Q: What does rev-vdW-DF2 give for the reaction cyclo[CH(SiI)CHCHCHCH]* → (Cp)* + SiI* on Ni/Si-terminated NiSi(111) (remark: the barrier may be too low, as DFT didn't follow the whole path)?
A: The d$_{TS}$(Si-C), breaking bond is 2.85 Å, the absolute value of the transition-state imaginary frequency, frozen slab is 57 1/cm, the net QTAIM charge on the adsorbate in the transition state is -0.99 e and the E$_{ZPE}$(TS) − E$_{ZPE}$(IS) is -0.03 eV.

Task: estimate the rev-vdW-DF2 result for decomposition of adsorbed SiF(CH$_3$)$_2$ to adsorbed SiFCH$_3$ and adsorbed CH$_3$ on the Ir(111) surface.
Answer: d$_{TS}$(Si-C), breaking bond 2.01 Å, absolute value of the transition-state imaginary frequency, frozen slab 90 1/cm, net QTAIM charge on the adsorbate in the transition state 0.54 e and E$_{ZPE}$(TS) − E$_{ZPE}$(IS) -0.02 eV

Task: estimate the rev-vdW-DF2 result for Si(CH₃)₂(ads) → SiCH₃(ads) + CH₃(ads) on W(110).
Answer: d$_{TS}$(Si-C), breaking bond 2.33 Å, absolute value of the transition-state imaginary frequency, frozen slab 294 1/cm, net QTAIM charge on the adsorbate in the transition state -0.32 e and E$_{ZPE}$(TS) − E$_{ZPE}$(IS) -0.02 eV

Q: What does rev-vdW-DF2 give for the reaction Si(CH3)2(OH)* → Si(CH3)(OH)* + CH3* on Mo(110)?
A: The d$_{TS}$(Si-C), breaking bond is 2.21 Å, the absolute value of the transition-state imaginary frequency, frozen slab is 274 1/cm, the net QTAIM charge on the adsorbate in the transition state is -0.55 e and the E$_{ZPE}$(TS) − E$_{ZPE}$(IS) is -0.05 eV.

Q: What does rev-vdW-DF2 give for the reaction cyclo[CH(SiH)CHCHCHCH]* → (Cp)* + SiH* on Ru/Si-terminated CsCl-type RuSi(110) (remark: the saddle has no imaginary mode on a rigid slab)?
A: The d$_{TS}$(Si-C), breaking bond is 2.71 Å, the net QTAIM charge on the adsorbate in the transition state is -0.23 e and the E$_{ZPE}$(TS) − E$_{ZPE}$(IS) is -0.02 eV.

Task: estimate the rev-vdW-DF2 result for decomposition of adsorbed SiF(CH$_3$)$_3$ to adsorbed SiF(CH$_3$)$_2$ and adsorbed CH$_3$ on the Ru(0001) surface.
Answer: d$_{TS}$(Si-C), breaking bond 2.11 Å, absolute value of the transition-state imaginary frequency, frozen slab 206 1/cm, net QTAIM charge on the adsorbate in the transition state -0.10 e and E$_{ZPE}$(TS) − E$_{ZPE}$(IS) -0.10 eV

Task: estimate the rev-vdW-DF2 result for cleavage of adsorbed cyclo[CH(SiI$_3$)CHCHCHCH] into adsorbed cyclopentadienyl and adsorbed SiI$_3$ on the Si-terminated NiSi$_2$(111) surface (remark: a lower path, on which other bonds change too, may exist).
Answer: d$_{TS}$(Si-C), breaking bond 2.44 Å, absolute value of the transition-state imaginary frequency, frozen slab 59 1/cm, net QTAIM charge on the adsorbate in the transition state -0.74 e and E$_{ZPE}$(TS) − E$_{ZPE}$(IS) -0.05 eV

Q: What does rev-vdW-DF2 give for the cleavage of cyclo[CH(SiCl$_2$)CHCHCHCH]* into C5H5* and SiCl$_2$* on the Si-terminated (021) facet of C49-phase TiSi$_2$ (cell edges a < c < b)?
A: The d$_{TS}$(Si-C), breaking bond is 2.38 Å, the absolute value of the transition-state imaginary frequency, frozen slab is 172 1/cm, the net QTAIM charge on the adsorbate in the transition state is -0.81 e and the E$_{ZPE}$(TS) − E$_{ZPE}$(IS) is -0.04 eV.